{"compound": "W₂ScYC₃", "space_group": "#8", "method": "DFT-r2SCAN", "resistivity × MFP, worst axis [×10⁻¹⁶ Ω m²]": 40.2}
{"compound": "Ga₂Sc", "space_group": "#74", "method": "DFT-r2SCAN", "resistivity × MFP, worst axis [×10⁻¹⁶ Ω m²]": 16.2}
{"compound": "Au₂Ca₅Sb₅", "space_group": "#12", "method": "r²SCAN+rVV10", "resistivity × MFP, worst axis [×10⁻¹⁶ Ω m²]": 79.0}
{"compound": "Pd₂Y₅Te", "space_group": "#140", "method": "DFT-r2SCAN", "resistivity × MFP, worst axis [×10⁻¹⁶ Ω m²]": 32.9}
{"compound": "Ni2BiAs", "space_group": "Pbcm", "method": "DFT-r2SCAN", "resistivity × MFP, worst axis [×10⁻¹⁶ Ω m²]": 12.2}
{"compound": "Rh₆CaSbAs₃", "space_group": "#187", "method": "DFT-r2SCAN", "resistivity × MFP, worst axis [×10⁻¹⁶ Ω m²]": 23.0}
{"compound": "C40 niobium disilicide", "space_group": "#180", "method": "DFT-r2SCAN", "resistivity × MFP, worst axis [×10⁻¹⁶ Ω m²]": 20.4}
{"compound": "Ru₅Mg₂P₃", "space_group": "#36", "method": "DFT-r2SCAN", "resistivity × MFP, worst axis [×10⁻¹⁶ Ω m²]": 149}